DFT results

crystal & space group & case & functional & remark & result & measured \\
\hline
AgAlO2 & P63/mmc & (10-10) surface, 7.5 Å film & DFT (r2SCAN) & - & IP 5.30 eV & - \\
Ag$_{12}$InSn$_3$ & P4/mmm & neutral tin self-interstitial, 32-atom cell, from the pure elements & DFT (LDA) & doubtful: it includes the strain energy of another functional's geometry & ΔE$_f$ 1.57 eV & - \\
Sc$_4$TiIn$_5$ & P4/mmm & (110) surface, 8.8 Å film & DFT (r2SCAN) & - & maximum local spin moment 1.198 Bohr magnetons; DOS spin polarization near E$_F$ -40.62 % & - \\
V$_2$Mo$_2$S$_4$Te$_3$Se & Pm & - & rev-vdW-DF2 & - & volumetric mass density 5.914 g/cc; average nearest-neighbor distance ⟨d$_{NN}$⟩ 2.478 Å; a-axis lattice constant 5.765 Å; unit-cell edge length b 3.329 Å; unit-cell edge length c 13.07 Å; conventional-cell β 98.41 deg & - \\
RbO$_8$ & P4/mmm & neutral rubidium self-interstitial, 36-atom cell & TM & - & electronic DOS in a window of about ±0.4 eV centered on the Fermi energy 0.441 states/eV per atom & - \\
K$_2$MgH$_3$F & Immm & - & hybrid DFT (HSE06) & - & calculated band gap 4.63 eV & - \\
CaPt$_3$Si & I4mm & - & SevenNet-l3i5 (machine-learned potential) & without LO-TO splitting & highest phonon wavenumber at q = 0 (without LO–TO splitting) 444 cm^-1 & - \\
Zr$_3$In & I4/mmm & neutral indium on the zirconium site (site 1 of 2), 36-atom cell & r2SCAN+D3(BJ)-ATM & - & electronic DOS in a window of about ±0.4 eV centered on the Fermi energy 0.880 states/eV per atom & - \\
B19′ TiPd & - & (010) surface, 11.3 Å film & MS-PBEl & - & work function 4.06 eV & - \\
PtTe & P4$_2$/mmc & (101) surface, 10.2 Å film & optB88-vdW & - & work function 5.10 eV & - \\
MgCu2SiS4 & I-42m & (100) surface, 8.1 Å film & DFT-PBEsol & - & EA 4.66 eV & - \\
GaAlSeS & P3m1 & sheet, 4 layers & N12-SX & doubtful & IP 4.20 eV & - \\
body-centered cubic V & - & (0001) surface, 10.6 Å film & TM & - & electronic DOS in a window of about ±0.2 eV centered on the Fermi energy 1.556 states/eV per atom & - \\
SnSb$_2$Te$_4$ & R$\bar{3}$m & substitutional cadmium impurity at the antimony site, 1 in 8 & SevenNet-l3i5 (machine-learned potential) & doubtful: it includes the strain energy of another functional's geometry & substitution energy E$_{sub}$ -0.31 eV & - \\
WSSe & P$\bar{6}$m2 & substitutional bismuth impurity at the selenium site, 12.5% Bi & r2SCAN+D3(BJ) & - & a-axis lattice constant 3.232 Å; unit-cell edge length c 13.04 Å; doped-site bond distance d$_{avg}$, averaged over the 3 nearest neighbours 2.861 Å; per-atom volume change ΔV/V$_0$ 2.412 % & - \\
LiBaPO$_4$ & Cc & substitutional arsenic impurity at the phosphorus site, 1 in 6 & PET-OMat-S+D3(BJ) (machine-learned potential) & - & substitution energy E$_{sub}$ 4.31 eV & - \\
Mg$_3$Pb$_5$S$_8$ & Amm2 & neutral sulfur vacancy (site 2 of 6), 32-atom cell, from the pure elements & r2SCAN+rVV10 & - & ΔE$_f$ 3.12 eV & - \\
Bi$_3$AsSe$_2$ & C2/c & neutral bismuth vacancy (site 2 of 2), 36-atom cell, from the pure elements & DFT (r2SCAN) & doubtful: the cells may differ in a second way, such as a distortion that only some of them made, so their differences needn't come from the stated change & ΔE$_f$ -0.89 eV & - \\
Ni3AlAg2Cu9 & Cm & - & DFT (r2SCAN) & - & volume per atom 12.2 Å³/atom & - \\
hexagonal delafossite YCuO$_2$ & - & - & hybrid DFT (HSE06) & - & calculated smallest valence-to-conduction band gap at the same k-point 4.071 eV & - \\
Sc$_6$RuCo & I4/mmm & (100) surface, 11.1 Å film & DFT (r2SCAN) & doubtful & surface energy per unit area 1.45 J m-2 & - \\
TaIrO4 & C2/m & (100) surface, 17.8 Å film & MS0 & - & IP 6.27 eV & - \\
NiAu4Cu2 & I4/mmm & Cd substituting for Au, 25% Cd & hybrid DFT (HSE06) & - & electronic DOS in a window of about ±0.4 eV centered on the Fermi energy 0.291 states/eV per atom & - \\
Zr$_3$CN & Imm2 & - & hybrid DFT (HSE06) & - & electronic DOS in a window of about ±0.4 eV centered on the Fermi energy 0.310 states/eV per atom; formation energy referenced to the Immm phases of Zr$_3$N$_2$ and Zr$_3$C$_2$ -27.42 meV/atom & - \\
NbV$_4$Pt$_5$ & P4/mmm & (110) surface, 7.6 Å film & MACE-MPA-0 (machine-learned potential) & - & surface energy per unit area 2.36 J m-2 & - \\
Ba$_2$BiNbO$_6$ & C2/c & substitutional germanium impurity at the bismuth site, 1 in 4 & hybrid DFT (HSE06) & doubtful: it includes the strain energy of another functional's geometry & substitution energy E$_{sub}$ -0.31 eV & - \\
La$_2$Zn$_6$Ge$_3$ & P$\bar{6}$2m & - & hybrid DFT (HSE06) & - & calculated band gap 0.00 eV & - \\
CsLiI2 & P4/nmm & neutral I vacancy (6-fold site), 64-atom cell, from the pure elements & MACE-MPA-0 (machine-learned potential) & - & ΔE$_f$ 2.69 eV & - \\
Ga$_2$O$_3$ & P6$_3$/mmc & substitutional indium impurity at the gallium site (6-fold site), 1 in 16 & DFT-PBEsol & - & calculated largest gap near E$_F$ 2.013 eV; calculated HOMO-LUMO energy gap ΔE$_{HL}$ 2.013 eV & undoped Ga2O3 (C2/m): band gap = 4.9 eV (bulk) \\
UAgCu$_4$ & F$\bar{4}$3m & substitutional indium impurity at the silver site, 12.5% In & DFT-PBEsol & not the ground state & electronic DOS in a window of about ±0.4 eV centered on the Fermi energy 1.372 states/eV per atom; DOS spin polarization near E$_F$ 71.95 %; net spin magnetic moment per cell 12.82 Bohr magnetons; maximum local spin moment 1.650 Bohr magnetons & - \\
SrV$_4$O$_{10}$ & P$\bar{1}$ & substitutional ruthenium impurity at the vanadium site (site 3 of 4), 1 in 8 & r2SCANh & doubtful & calculated largest gap near E$_F$ 1.839 eV & - \\
Zr$_4$Nb$_4$BiSb$_3$ & Amm2 & - & PET-OMat-S (machine-learned potential) & - & formation energy from the elements -0.42 eV atom⁻¹ & - \\